Simulation summary

According to HSE06+SOC, electron carriers in beta-tellurium(VI) oxide has a thermopower S with 1e+18 carriers/cm³ at 900 K of -558 μV K⁻¹, a thermopower S with 1e+19 carriers/cm³ at 900 K of -361 μV K⁻¹ and a thermopower S with 1e+20 carriers/cm³ at 900 K of -177 μV K⁻¹.